Calculated properties

crystal, symmetry, system, theory, formation energy per atom [eV per atom], observed
intermetallic Y2Ni3Rh, R-3m, -, r2SCAN, -0.49, -
Ta14Os2PdSe2 (tantalum osmium palladium selenide), I4/mmm, no spin, r2SCAN+rVV10, -0.28, -
Cs2Zn3GaP4 (cesium zinc gallium phosphide), C222, -, r2SCAN, -0.46, -
LiCoCrO4 (lithium cobalt chromium oxide), Imma, -, r2SCAN+U, -1.80, -
SnBr2 (tin bromide), C2/c, -, r2SCAN, -0.80, SnBr2 (Pnma): formation enthalpy -266.3 kJ/mol (298 K)
TaCBr, R-3m, no spin, r2SCAN+rVV10, -0.53, -
C2N2S, Cm, -, r2SCAN+D4, 0.65, -
LuIrTe (lutetium iridium telluride), F-43m, -, PBE, -0.83, -
Cs3RbI4 (cesium rubidium iodide), Pm-3m, -, r2SCAN+rVV10, -1.74, -
CsTl4Cl5 (cesium thallium chloride), Cmcm, -, PBE, -1.22, -
CrS (chromium sulfide), P4/nmm, -, r2SCAN, -0.70, CrS (phase not stated): formation enthalpy -150.5 kJ/mol (298.15 K)
Na4HgAs2, R-3m, -, r2SCAN, -0.52, -
Zn2SnON2, Cmc2_1, -, r2SCAN, -0.60, -
LaRe3CoB4 (lanthanum rhenium cobalt boride), P-1, -, r2SCAN, -0.36, -
RbGdS2 (rubidium gadolinium sulfide), R-3m, -, r2SCAN, -2.12, -
Ca3Cu4Si2 (calcium copper silicide), C2, -, r2SCAN, -0.31, -
TiO2 (titanium oxide), P2_1/c, -, r2SCAN, -3.31, TiO2 (phase not stated): formation enthalpy -224.6 kcal/mol
KPO2F2, Pnma, -, PBE0, -2.62, -
La4SbTe7, P-4m2, -, r2SCAN, -1.59, -
CuMn2F6 (copper manganese fluoride), Pbcn, -, r2SCAN+U, -2.57, -
Na4Ni3F12, R-3, -, r2SCAN+U, -2.44, -
SrLaFeTcO6, P2_1, -, r2SCAN, -2.60, -
CuTi3S6, P-3m1, -, r2SCAN, -1.33, -
iridarsenite (IrAs2), -, -, r2SCAN+rVV10, -0.56, -